Simulation summary

According to RPBE//r2SCAN+rVV10, the reaction C5H15N2Si* → CH3* + C4H12N2Si* at a full inhibitor layer of tris(dimethylamino)(methyl)silane (bound by SiMe(NMe2)3 → SiC5H15N2* + C2H6N*; 1.3 per nm²) on bare Mo(110) surface (1.54 nm² cell) (remark: r2SCAN+rVV10 missed its lab check on layers' densities and losses; a higher saddle may lie on the way) has an energy barrier to reaction of 0.58 eV.
According to r2SCAN+rVV10, the reaction C4H9S* + H* → BuSH at a full inhibitor layer of butanethiol (bound by BuSH + OH* → C4H9S* + H2O; 3.8 per nm²) on OH-terminated monoclinic HfO2(-111) (2.3 terminal and 2.3 bridging OH nm⁻²) (1.31 nm² cell) (remark: this method missed its lab check on layers' densities and losses; the saddle may be that of another motion) has an energy barrier to reaction of 0.88 eV.